First-principles data

We ran r2SCAN+rVV10 on the band of the O-H stretch of hydrogen-bonded OH bonded to two Al (one mode per cell) at the reacting site before the step O-H* + SiMe3(NMe2) → O-SiMe3* + HNMe2 on hydroxylated α-Al2O3(0001) (15.3 bridging OH/nm²) (1.4 nm² surface cell) and found that its average bond length for the stretching mode is 0.973 Å, its longitudinal Cartesian force constant between the bonded atoms is 43.7 eV/Å² and its H···O H-bond distance is 2.08 Å.

We ran GGA-PBEsol on the band of the symmetric Si-C stretch of CH3 bonded to Si (mixed with the rock of CH3 bonded to Si; motion of the slab's own bonds; one mode per cell) on amorphous SiO2 with 4.1 Si-CH3 per nm² (1.5 nm² surface cell) (remark: one small patch, and a learned potential made the glass) and found that its average bond length for the stretching mode is 1.850 Å.

When the band of the antisymmetric Si-H stretch of SiH2 bonded to two Ge (one mode per cell) at the reacting site after the step SiH2(g) → SiH2* (at the two atoms of one dimer (bare Ge and bare Ge)) on bare Si(001)-2×1 (2.4 nm² surface cell) is calculated with r2SCAN+rVV10 (remark: the product may have lower forms), the average bond length for the stretching mode is 1.481 Å and the longitudinal Cartesian force constant between the bonded atoms is 17.2 eV/Å².

When the band of the antisymmetric Hf-O stretch of O bonded to two Hf (mixed with the antisymmetric Hf-O stretch of O bonded to three Hf; one mode per cell) at the reacting site after the step (O)2HfCl2* + H2O → (O)2HfCl(OH)* + HCl (earlier: HfCl4 binds at O-H and loses Cl as HCl, then the grafted group loses Cl as HCl to another O-H) on hydroxylated (-111) surface of monoclinic HfO2 with 2.3 terminal OH/nm² and 2.3 bridging OH/nm² (1.3 nm² surface cell) is calculated with rev-vdW-DF2 (remark: the product may have lower forms), the average bond length for the stretching mode is 1.909 Å.

When the band of the antisymmetric N-H stretch of hydrogen-bonded NH2 bonded to Si (6 modes per cell) on β-Si3N4(10-10) with NH2 and NH coverages of 4.5 and 4.5 nm⁻² (1.3 nm² surface cell) is calculated with rev-vdW-DF2, the average bond length for the stretching mode is 1.025 Å.

When the band of the symmetric C-H stretch of CH2 bonded to C and N (2 modes per cell) at the reacting site after the step Ge-H* + Hf(NEtMe)4 → Ge-Hf(NEtMe)3* + HNEtMe on Ge(100)-(2×1), with one H on each dimer atom (1.3 nm² cell) is calculated with rev-vdW-DF2 (remark: the product may have lower forms), the average bond length for the stretching mode is 1.113 Å.

We ran r2SCAN+rVV10 on the band of the symmetric B-Cl stretch of Cl bonded to B and Ru (mixed with the motion of the slab's own bonds; skeletal bend at Ru bonded to B, Cl and 9 Ru; one mode per cell) at the reacting site after the step BCl3 → BCl2* + Cl* on Ru(0001) (clean) (1.0 nm² surface cell) (remark: the product may have lower forms) and found that its average bond length for the stretching mode is 1.884 Å, its longitudinal Cartesian force constant between the bonded atoms is 6.2 eV/Å² and its assigned motion's contribution to the vibrational band is 22 %.